{"formula": "wurtzite GeSi(10-10) surface", "sg": "No. 186", "case": "sites: 1", "xc": "RPA, on RPBE's structures", "adsorption energy of CO in the random phase approximation [eV]": -0.23}
{"formula": "PdGe64", "sg": "No. 166", "xc": "r²SCAN", "shear modulus [GPa]": 53, "elastic modulus [GPa]": 127}
{"formula": "Na2Ca6Mn8Si15H3O42(BO3)", "sg": "No. 1", "xc": "r2SCAN+U", "shear modulus [GPa]": 48, "elastic modulus [GPa]": 123}
{"formula": "Nd7B8C8TeSeS3", "sg": "No. 1", "xc": "r2SCAN+rVV10", "elongation ratio of the Wulff shape": 1, "flatness of the Wulff construction": 2.83, "largest {hkl} Wulff area fraction [%]": 52, "area-weighted mean surface energy from the Wulff construction [J/m²]": 0.96, "formation energy ΔEf for a 5 nm crystallite [eV/atom]": -0.869, "degree of sphericity of the equilibrium crystal habit": 0.76}
{"formula": "double perovskite Ba2ScNbO6(210) surface", "sg": "No. 225", "xc": "r²SCAN", "surface energy γ [J/m²]": 1.32}
{"formula": "YZrRe2Os2", "sg": "C2/m", "xc": "r²SCAN", "calculated band-gap energy [eV]": 0.00}
{"formula": "Na2AgAs(310) surface", "sg": "No. 63", "xc": "r2SCAN+rVV10", "surface energy γ [J/m²]": 0.68}
{"formula": "NiAs-type beryllium telluride", "sg": "No. 194", "xc": "r2SCAN+rVV10", "mass density [g cm⁻³]": 5.91, "energy above the lowest-energy combination of other phases [meV/atom]": 541, "crystal binding energy relative to isolated atoms [eV/atom]": 3.12, "DOS(EF) [per eV per atom]": 0.12, "measured": "BeTe (F-43m): cohesive energy = 661 kJ/mol (heats of formation); BeTe (zincblende, F-43m): density = 5.09 g/cm³ (calculated (X-ray) density)"}
{"formula": "magnesium orthophosphate(120) surface", "sg": "No. 14", "xc": "r²SCAN", "surface energy γ [J/m²]": 0.76}
{"formula": "MnZn15Ge16SbAs24P7", "sg": "P1", "xc": "r²SCAN", "magnetic moment [μ_B/atom]": 0.00}
{"formula": "Hf2N2IBr", "sg": "No. 11", "xc": "r²SCAN", "shear modulus [GPa]": 22, "elastic modulus [GPa]": 54}
{"formula": "Sc3GeSe2", "sg": "Immm", "case": "(010) surface", "xc": "r²SCAN", "surface energy γ [J/m²]": 0.67}
{"formula": "lanthanum dialuminide", "sg": "No. 141", "xc": "r²SCAN", "average energy of a set of vacancies [eV]": 2.22}
{"formula": "Hf2PtN(011) surface", "sg": "No. 63", "xc": "r²SCAN", "work function φ [eV]": 3.63}
{"formula": "Ti6NbV7S26", "sg": "No. 147", "xc": "r²SCAN", "shear modulus [GPa]": 30, "elastic modulus [GPa]": 73}
{"formula": "HfTa2N4(130) surface", "sg": "No. 63", "xc": "r²SCAN", "surface energy γ [J/m²]": 1.65}